monoclinic IrAsP (No. 14) | r²SCAN | As-site V$_{zz}$: -14.3 ×10²¹ V/m² | (V$_{xx}$ − V$_{yy}$)/V$_{zz}$ at the As site: 0.64 | absolute value of the nuclear quadrupole coupling constant of arsenic: 107 MHz | highest zero-field quadrupole resonance frequency of the As nuclei: 57.2 MHz | P-site V$_{zz}$: 4.38 ×10²¹ V/m² | (V$_{xx}$ − V$_{yy}$)/V$_{zz}$ at the P site: 0.66
hexagonal phosphorus triiodide (No. 173) | r²SCAN+rVV10 | P-site V$_{zz}$: -6.51 ×10²¹ V/m² | (V$_{xx}$ − V$_{yy}$)/V$_{zz}$ at the P site: 0.00 | I-site V$_{zz}$: 89.8 ×10²¹ V/m² | (V$_{xx}$ − V$_{yy}$)/V$_{zz}$ at the I site: 0.09 | absolute value of the nuclear quadrupole coupling constant of iodine: 1494 MHz | highest zero-field quadrupole resonance frequency of the I nuclei: 447 MHz
orthorhombic Ag$_3$HfCl$_8$ (No. 21) | r²SCAN+rVV10 | Hf-site V$_{zz}$: 7.75 ×10²¹ V/m² | (V$_{xx}$ − V$_{yy}$)/V$_{zz}$ at the Hf site: 0.71 | absolute value of the nuclear quadrupole coupling constant of hafnium: 632 MHz | highest zero-field quadrupole resonance frequency of the Hf nuclei: 128 MHz
hexagonal La$_5$Si$_3$O (No. 193) | r²SCAN | Si-site V$_{zz}$: 2.87 ×10²¹ V/m² | (V$_{xx}$ − V$_{yy}$)/V$_{zz}$ at the Si site: 0.23 | O-site V$_{zz}$: 0.74 ×10²¹ V/m² | (V$_{xx}$ − V$_{yy}$)/V$_{zz}$ at the O site: 0.00 | absolute value of the nuclear quadrupole coupling constant of oxygen: 0.461 MHz | highest zero-field quadrupole resonance frequency of the O nuclei: 0.138 MHz